Computed values

crystal & space group & case & theory & remark & result \\
\hline
reaction Ru(CH2CHCH2)2(cod)(g) + 14 (CH3)2NNH2(g) → Ru(s) + 14 CH3NCH2(g) + 14 HCN(g) + 25 H2(g) & - & cod: 1,5-cyclooctadiene & optB88-vdW//rev-vdW-DF2 & this method missed its lab check, putting depositions too far uphill & electronic reaction energy 24.26 eV; reaction free energy with each gas at 1 bar (200 °C) -9.54 eV; reaction free energy with each gas at 1 bar (300 °C) -15.09 eV; reaction free energy with each gas at 1 bar (400 °C) -20.72 eV \\
interstitial Ag solute atom in amorphous Si:H with c_H = 10 at.% & - & charge -1, Fermi level at the gap centre, ⟨lowest-energy site⟩ averaged over the simulation cells & HSE06 on r²SCAN geometries & not checked against measurements; a learned potential made the glass & solution energy (against a free Ag atom) -1.97 eV \\
tetragonal P42/nmc Hf0.5Zr0.5O2 with Si substituting 6.25% of the cations & - & in-plane lattice fixed to the polar phase's (111) plane at -3% biaxial strain, most stable orientation of this phase, one Hf15Zr15Si2O64 special quasirandom structure & r2SCAN & not checked against measurements; the tetragonal cell is distorted, and is tetragonal only on average & shortest edge of the pseudocubic cell 5.056 Å; middle edge of the pseudocubic cell 5.111 Å; longest edge of the pseudocubic cell 5.249 Å \\
alpha-Al2O3 & R-3c & F on O's site, charge 0, spin 1/2, about C2 symmetry, nucleus: Al with 5 O at 1.82 to 2.02 Å, with the most spin, mean of 2 alike & PBEsol on HSE06 geometries & this charge is never the stable one; the isotropic part lacks core polarization & isotropic ²⁷Al hyperfine coupling a 528 MHz; axial ²⁷Al hyperfine coupling b (A∥ = a + 2b) 17.7 MHz \\
SiO2(101) (α-cristobalite) with a surface hydroxyl density of 4.9 nm⁻² in the form of single silanols & - & etch step (*O)3Si(OH) + HCl(g) → (*O)2SiCl(OH) + *OH (HCl breaking the Si-O back bond), surface area of 1.63 nm² per cell & HSE06-D3(BJ)//r²SCAN+rVV10 & r2SCAN+rVV10 missed its lab check on barriers & activation barrier (from the adsorbed state) 1.35 eV; transition-state energy (relative to the separated reactants) 0.90 eV; reverse barrier 0.09 eV; overall barrier (largest rise from any state to a later one) 1.35 eV \\
a-InGaZnO (In:Ga:Zn = 2:3:1) with one O atom replaced by F & - & charge: +1, species: fluoride, F neighbors: Ga 1.98 Å, In 2.28 Å, In 2.56 Å & r2SCAN & a learned potential made the glass & highest harmonic wavenumber of the defect's atoms, with the host held 350 cm-1; Bader charge of that F -0.81 e \\
reduced-density amorphous InGaZnO4 (ρ = 5.53 g cm⁻³) & - & In atom (neighbours O at 2.08, 2.15, 2.25 and 2.30 Å; nearest metal Zn at 2.91 Å; 3.59 Å from the defect) with the most spin in its sphere at an O vacancy holding one H (charge 0; as H on metal; the missing O was bonded to 2 In and 1 Ga; nearest metals Ga at 1.7 Å, In at 2.6 Å, Ga at 2.9 Å, Zn at 3.2 Å and Ga at 3.5 Å) & r2SCAN & a learned potential made the glass; it may ionize in a larger cell; this form is never the stable one in HSE06 & net s spin on the atom (in its PAW sphere) 0.144 electrons; net p spin on the atom (in its PAW sphere) 0.046 electrons; net d spin on the atom (in its PAW sphere) -0.002 electrons \\
amorphous Si3N4 with 4.3 NH2 and 4.3 NH per nm² & - & reaction C4H11O3Si* + H* → C4H10 + H2O3Si* at a full inhibitor layer of butyltrihydroxysilane (bound by Si(nBu)(OH)3 + NH2* → SiC4H11O3* + NH3; 3.4 per nm²), 1.16 nm² cell & rev-vdW-DF2//r²SCAN+rVV10 & r2SCAN+rVV10 missed its lab check on layers' densities and losses; its edge-sharing tetrahedra may be unusually reactive; one patch of a glass that a learned potential made; the slab has a lower form & activation barrier 3.06 eV; reaction energy (to the adsorbed products) -0.14 eV; reaction energy (to the separated products) 0.13 eV; desorption energy of the gaseous product 0.27 eV \\
LuNi2Si2 & I4/mmm & r2SCAN structure & r²SCAN + Boltzmann transport with a constant relaxation time & this method missed its lab check on Hall coefficients for a constant mean free path & ordinary weak-field Hall coefficient at 295 K (negative if electron-like) (field along a) 1.16 ×10⁻¹⁰ m³/C; ordinary weak-field Hall coefficient at 295 K (negative if electron-like) (field along c) -1.37 ×10⁻¹⁰ m³/C; ordinary weak-field Hall coefficient at 295 K (negative if electron-like) (averaged over directions) 0.318 ×10⁻¹⁰ m³/C \\
clean (111) facet of Cu & - & tetrakis(dimethylamido)hafnium adsorbed on a full inhibitor layer of butanethiol (bound by BuSH → C4H9S* + ½ H2; 6.1 per nm²), less one molecule per cell,, A = 1.48 nm² per cell & r²SCAN+rVV10 & - & shortest distance from the molecule's C to an inhibitor's H 2.66 Å; height of the precursor's Hf above the undisturbed layer's top heavy atom 2.7 Å; net Bader charge of the adsorbed molecule 0.01 e \\
the gas-phase reaction Si(SiH3)(NMe2)3 → Si(NMe2)3 + SiH3 & - & - & a collision-limit estimate on r²SCAN-D4//PBE0-D3(BJ) & not checked against measurements & log10 of an upper bound on the high-pressure rate constant in s⁻¹ (200 °C) -13.8; log10 of an upper bound on the high-pressure rate constant in s⁻¹ (300 °C) -8.2; log10 of an upper bound on the high-pressure rate constant in s⁻¹ (400 °C) -4.2 \\
hydrogen-passivated Si(111) surface with one H per outermost Si atom & - & C atom (in C9H24HfN3; bonded to 3 H and N; one of 3 alike) of the adsorbed product of the step Si-H* + Hf(NEtMe)4 → Si-Hf(NEtMe)3* + HNEtMe, at a coverage of 0.87/nm² & PBEsol ΔSCF on r²SCAN+rVV10 geometries & its lab check passed, but had no case like this; the product may have lower forms & core-level C 1s binding energy (from the vacuum level of the adsorbate-free surface, calibrated to one measured line) 290.59 eV \\
free pair of neutral beryllium and zinc atoms & - & for the lowest-energy unrestricted determinant found & scalar-relativistic r²SCAN & - & net number of unpaired spins (0.35 Å apart) 2; net number of unpaired spins (0.4 Å apart) 2; net number of unpaired spins (0.45 Å apart) 2; net number of unpaired spins (0.5 Å apart) 2; net number of unpaired spins (0.6 Å apart) 2; net number of unpaired spins (0.7 Å apart) 2 \\
amorphous multicomponent oxide with In, Ga and Zn cations in a mole ratio of 3:1:1 & - & O atom (bonded to 2 In and 2 Zn; 3.29 Å from the defect) at interstitial H (charge +1; as a hydroxyl; nearest metals Zn at 2.4 Å, Zn at 2.4 Å, In at 2.6 Å, Zn at 2.8 Å and Zn at 2.9 Å) & r2SCAN & such values missed their lab check; a learned potential made the glass & quadrupole coupling C_Q of ¹⁷O -1.71 MHz; field-gradient asymmetry η 0.61 \\
fluorinated wurtzite ZnO(10-10) with 11.9 F/nm² & - & ligand transfer F* + BCl3 → Cl* + BFCl2, which hands Cl to a top Zn atom (originally bonded to 4 F and 1 O), surface area of 1.34 nm² per cell & ωB97M-V//r²SCAN+rVV10 & r2SCAN+rVV10 missed its lab check on barriers; a higher saddle may lie on the way; no saddle was found; the surface is metastable, as it has a lower form & overall barrier (largest rise from any state to a later one, desorption included) 0.42 eV \\
monoclinic HfO2 & - & complex of magnesium incorporated on the hafnium sublattice and nitrogen incorporated on the oxygen sublattice, charge +2, spin 1/2, on the O site with 3 Hf at a mean 2.08 Å, about C1 symmetry, nucleus: Hf with 7 O at 2.04 to 2.25 Å, 3.06 Å from the atom with the most spin & HSE06 & - & net spin on the atom (in its Voronoi cell) 0.011 electrons; net s spin on the atom (in its PAW sphere) 0.001 electrons; net p spin on the atom (in its PAW sphere) 0.002 electrons; net d spin on the atom (in its PAW sphere) 0.009 electrons \\
gas-phase dissociative electron attachment e⁻ + SiMe3(NEt2) → SiMe3⁻ + NEt2 & - & - & r²SCAN-D4//ωB97X-D3(BJ) & not checked against measurements & thermochemical threshold energy at 0 K 2.97 eV \\
amorphous In-Ga oxide (In:Ga = 1:2) & - & Ga atom (bonded to 6 O; to 5 O without the defect; 2.35 Å from the defect) at interstitial H (charge -1; as a hydroxyl; nearest metals Ga at 2.3 Å, Ga at 2.5 Å, In at 2.7 Å, Ga at 2.9 Å and In at 3.1 Å) & LAK on r²SCAN geometries & such values missed their lab check; a learned potential made the glass; metals trap two of the electrons, and in HSE06 such forms are almost never as stable as charge +1 & quadrupole coupling C_Q of ⁷¹Ga 10.5 MHz \\
W & Im-3m & - & r2SCAN & not checked against measurements & bulk ballistic conductance per area at 300 K (along [100]) 0.875 ×10¹⁵ S/m² \\
freestanding GaTe monolayer with two adjacent Te vacancies in the same Te plane & - & - & r²SCAN+rVV10 & depends on the cell's size; not checked against measurements & formation energy when neutral (from solid Te) 4.70 eV; formation energy when neutral (Ga-rich) 3.26 eV; formation energy when neutral (Te-rich) 4.70 eV \\
wz-ZnO with a cation-site Mg concentration of 16.7% & - & (0001) film, +1% biaxial strain, one Zn40Mg8O48 SQS, single-domain & PBEsol & the same calculation in r2SCAN+rVV10 missed its lab check & piezoelectric constant d33,f of a clamped film (along its normal) 7.94 pm/V \\
gas-phase reaction Pt(MeCp)(CH3)3 → Pt(CH3)2 + cyclo[C(CH3)CH(CH3)CHCHCH] & - & - & rev-vdW-DF2//PBE0-D3(BJ) & the same calculation in ωB97M-V missed its lab check on main-group barriers & activation enthalpy at 298 K (one step) 175.2 kJ/mol \\
amorphous In-Ga-Zn oxide (In:Ga:Zn = 2:1:1) & - & In atom (bonded to 5 O; 3.38 Å from the defect) at interstitial H (charge +1; as a hydroxyl; nearest metals In at 2.6 Å, Ga at 2.6 Å, In at 2.6 Å, Ga at 2.6 Å and In at 2.9 Å) & r2SCAN & such values missed their lab check, which had only other elements; a learned potential made the glass; includes a lasting rearrangement of the glass & quadrupole coupling C_Q of ¹¹⁵In 201 MHz; field-gradient asymmetry η 0.41 \\
Ta-doped polar orthorhombic (Pca2_1) HfO2 with Ta on 12.5% of the cation sites and compensating vacancies on 3.12% of the cation sites & - & σ = 0, one Hf27Ta4O64 SQS supercell, coherent polarization reversal with polar/spacer layer exchange & r²SCAN+rVV10 & - & volume per cation site (at the transition state) 34.91 Å³; calculated band gap (at the transition state) 4.41 eV \\
amorphous multicomponent oxide with In, Ga and Zn cations in a mole ratio of 1:2:1 & - & Ga atom (with a share of the trapped electrons; neighbours O at 1.89, 1.91 and 1.95 Å; nearest metal In at 2.64 Å; 1.43 Å from the defect) at an O vacancy (charge 0; the missing O was bonded to 1 In and 2 Ga; nearest metals Ga at 1.4 Å, In at 1.7 Å, Ga at 2.9 Å, Zn at 3.3 Å and Ga at 3.4 Å) & r²SCAN ΔSCF & not checked against measurements; a learned potential made the glass & core-level Ga 2p binding-energy shift (relative to its element's mean in the defect-free film) -0.47 eV \\
the reaction Ti(NH)Br3* → TiBr3* + NH* on N/Ti-terminated TiN(100) & - & - & rev-vdW-DF2 & - & Ti-N distance in the transition state (breaking bond) 3.72 Å; magnitude of the transition state's imaginary frequency (rigid slab) 152 cm-1; net Bader charge on the adsorbate in the transition state -1.14 e; zero-point correction to the forward barrier -0.04 eV \\
formation of [MoO2(C2H4NO2)(OH)(H2O)] and H2O from [MoO2(OH)2(H2O)] and C2H5NO2 in aqueous solution & - & ligand, in any protonation state: glycinate & DLPNO-CCSD(T)/CBS//B3LYP-D4 plus ωB97M-V/SMD solvation with no outer waters & not checked against measurements, and ωB97M-V/SMD's mean absolute error on binding constants is 8.1 log units & log10 of the equilibrium constant at 25 °C 5.2 \\
amorphous multicomponent oxide with In, Ga and Zn cations in a mole ratio of 1:1:4 & - & O atom (bonded to 2 In and 2 Zn; 3.24 Å from the defect) at interstitial H (charge +1; as a hydroxyl; nearest metals Zn at 2.4 Å, Ga at 2.5 Å, Zn at 2.7 Å, Zn at 2.7 Å and Zn at 2.7 Å) & r2SCAN & such values missed their lab check; a learned potential made the glass; includes a lasting rearrangement of the glass & quadrupole coupling C_Q of ¹⁷O -2.28 MHz; field-gradient asymmetry η 0.24 \\
surface-bound MoF6 on silicon-terminated tetragonal MoSi2(112) & - & - & detailed balance with unit sticking on optB88-vdW//rev-vdW-DF2 & the same calculation in rev-vdW-DF2 missed its lab check on binding energies & log10 of the desorption rate constant in s⁻¹ (200 °C) -13.1; log10 of the desorption rate constant in s⁻¹ (300 °C) -8.3; log10 of the desorption rate constant in s⁻¹ (400 °C) -4.9 \\
polar Pca2₁ orthorhombic ZrO2 & - & (111) film, +1% biaxial strain, homogeneous switching via Pbcm with O crossing the cation planes & HSE06 on r²SCAN+rVV10 geometries & - & calculated band gap (at the transition state) 5.48 eV \\
H interstitial near the amorphous HfO2/amorphous In3GaZn2O8 interface & - & z = 3.0 Å into a-In3GaZn2O8 (z = 0 at interface 1), nearest bonded atoms 1 O at q = +1, 1 Ga and 1 In at q = -1 & HISS & one site in one model; one charge is only metastable; the same calculation in HSE06 missed its lab check & transition level above valence band of amorphous In3GaZn2O8 (+1/0) 5.81 eV \\
an isolated pair of neutral H and Na atoms & - & lowest electronic state found, relative to the separate atoms & scalar-relativistic MP2 & not checked against measurements & interaction energy (0.05 Å apart) 2338.4 eV; interaction energy (0.07 Å apart) 1510.4 eV; interaction energy (0.1 Å apart) 919.7 eV; interaction energy (0.125 Å apart) 656.7 eV; interaction energy (0.15 Å apart) 487.8 eV; interaction energy (0.2 Å apart) 289.0 eV \\